SevenNet-0 (machine-learned potential) predicts that tetragonal BaCo2ZrO6 (P4/mmm) has a lowest optical-branch frequency at the BZ center (negative for an imaginary mode) of -212.1 cm^-1. PET-OMat-S (machine-learned potential) predicts that tetragonal VGeO4 (I41md) has a lowest optical-branch frequency at the BZ center (negative for an imaginary mode) of 160.7 cm^-1. GFN1-xTB (tight binding) predicts that GaB5N3As3 (P-6m2) (remark: doubtful: it relaxed to a cell whose proportions differ from the given one's by over 8%) has a lowest optical-branch frequency at the BZ center (negative for an imaginary mode) of -290.1 cm^-1. MACE-MPA-0 (machine-learned potential) gives LaY2ScO6 (R3) a lowest optical-branch frequency at the BZ center (negative for an imaginary mode) of 124.2 cm^-1. PET-OMAD-S (machine-learned potential) predicts that zinc-blende GaSb (F-43m) (uniaxially strained by +1.5% along [111]) has a lowest optical-branch frequency at the BZ center (negative for an imaginary mode) of 209.6 cm^-1. DFT (PBEsol) predicts that HfGeO4 (P4/mmm) has a lowest optical-branch frequency at the BZ center (negative for an imaginary mode) of -551.9 cm^-1. SevenNet-l3i5 (machine-learned potential) predicts that tetragonal AlIn2GaAs4 (P-42m) (uniaxially strained by +0.8% along [001]) has a lowest optical-branch frequency at the BZ center (negative for an imaginary mode) of 54.08 cm^-1. PET-MAD-S 1.6 (machine-learned potential) gives rock-salt ScN (Fm-3m) (uniaxially strained by +0.5% along [001]) a lowest optical-branch frequency at the BZ center (negative for an imaginary mode) of 348.1 cm^-1. PET-OMat-S (machine-learned potential) predicts that Hf3Si3N8 (R3) has a lowest optical-branch frequency at the BZ center (negative for an imaginary mode) of 86.99 cm^-1. SevenNet-l3i5 (machine-learned potential) predicts that trigonal Ti2Nb3VN6 (P3m1) has a lowest optical-branch frequency at the BZ center (negative for an imaginary mode) of 72.03 cm^-1. DFT (r2SCAN) predicts that a 2D sheet of WTe2 has a lowest optical-branch frequency at the BZ center (negative for an imaginary mode) of 122.0 cm^-1. PET-OMat-S (machine-learned potential) gives Co2InSb (P21) a lowest optical-branch frequency at the BZ center (negative for an imaginary mode) of 37.60 cm^-1. DFT-LDA predicts that beta-Li3N (biaxially strained by +1.5% in the (10-10) plane) has a lowest optical-branch frequency at the BZ center (negative for an imaginary mode) of 231.3 cm^-1, an orientationally averaged electronic relative permittivity εr,∞ of 5.374 and a long-wavelength index of refraction (isotropic average) of 2.318. As measured, unstrained Li3N (P6/mmm) has a refractive index of 2.12 (at 589 nm, only one index listed). SevenNet-l3i5 (machine-learned potential) predicts that cubic PtCdSi (F-43m) has a lowest optical-branch frequency at the BZ center (negative for an imaginary mode) of 89.65 cm^-1. SevenNet-0 (machine-learned potential) predicts that tetragonal YRu2Si2 (I4/mmm) has a lowest optical-branch frequency at the BZ center (negative for an imaginary mode) of 99.56 cm^-1. DFT-LDA gives tetragonal LuSi2TaO8 (I-4m2) a lowest optical-branch frequency at the BZ center (negative for an imaginary mode) of 115.3 cm^-1, an orientationally averaged electronic relative permittivity εr,∞ of 4.210, a long-wavelength index of refraction (isotropic average) of 2.052 and a double refraction (ne − no) of 0.073. PET-OMat-S (machine-learned potential) gives trigonal Rb2CuBiCl6 (P-3m1) a lowest optical-branch frequency at the BZ center (negative for an imaginary mode) of -55.35 cm^-1. PET-OMat-S (machine-learned potential) predicts that orthorhombic RuNiCu2Al4 (Pmmm) has a lowest optical-branch frequency at the BZ center (negative for an imaginary mode) of 107.6 cm^-1. PBE+D3(BJ) predicts that trigonal Te (P3121) has a lowest optical-branch frequency at the BZ center (negative for an imaginary mode) of 80.94 cm^-1. DFT (PBEsol) predicts that In4Sb3P (P-43m) has a lowest optical-branch frequency at the BZ center (negative for an imaginary mode) of 42.82 cm^-1. r²SCAN+D4 predicts that wurtzite InP (uniaxially strained by -1% along [0001]) has a lowest optical-branch frequency at the BZ center (negative for an imaginary mode) of 52.11 cm^-1. DFT-LDA gives tetragonal KHF2 (I4/mcm) (uniaxially strained by -0.75% along [100]) a lowest optical-branch frequency at the BZ center (negative for an imaginary mode) of 100.5 cm^-1, an orientationally averaged electronic relative permittivity εr,∞ of 2.029 and a long-wavelength index of refraction (isotropic average) of 1.424. Measurements on unstrained KHF2 (I4/mcm) find a refractive index of 1.352 (at 589 nm, middle principal value). PET-MAD-S 1.6 (machine-learned potential) predicts that hexagonal Ta3V7C6 (P-62m) has a lowest optical-branch frequency at the BZ center (negative for an imaginary mode) of 95.97 cm^-1. DFT (PBEsol) predicts that hexagonal Pt2Zn3 (P63/mmc) has a lowest optical-branch frequency at the BZ center (negative for an imaginary mode) of 44.97 cm^-1. PET-OMat-S (machine-learned potential) gives rhombohedral Ga6BAs3Sb4 (R3m) a lowest optical-branch frequency at the BZ center (negative for an imaginary mode) of 28.95 cm^-1. DFT (PBE) gives tetragonal Ca2TiSnO6 (P4/mmm) a lowest optical-branch frequency at the BZ center (negative for an imaginary mode) of -210.5 cm^-1, an orientationally averaged electronic relative permittivity εr,∞ of 4.971, a long-wavelength index of refraction (isotropic average) of 2.229 and a double refraction (ne − no) of 0.045. DFT (PBE) predicts that wurtzite AlSb (P63mc) (+2.4% biaxial strain in the (11-20) plane) has a lowest optical-branch frequency at the BZ center (negative for an imaginary mode) of 50.33 cm^-1. DFT (PBE) predicts that tetragonal Sn2ZrTiO6 (P4mm) has a lowest optical-branch frequency at the BZ center (negative for an imaginary mode) of -51.60 cm^-1. PET-OMat-S (machine-learned potential) predicts that monoclinic Ga2Al2N3P (Pm) has a lowest optical-branch frequency at the BZ center (negative for an imaginary mode) of 130.9 cm^-1. rev-vdW-DF2 predicts that tetragonal SnBeS2 (P4mm) has a lowest optical-branch frequency at the BZ center (negative for an imaginary mode) of -164.3 cm^-1. PET-MAD-S 1.6 (machine-learned potential) predicts that rhombohedral B2NP (R3m) (biaxially strained by +2% in the (0001) plane) has a lowest optical-branch frequency at the BZ center (negative for an imaginary mode) of 309.1 cm^-1. DFT (PBEsol) gives tetragonal TlNaI2 (P4/mmm) a lowest optical-branch frequency at the BZ center (negative for an imaginary mode) of 22.99 cm^-1.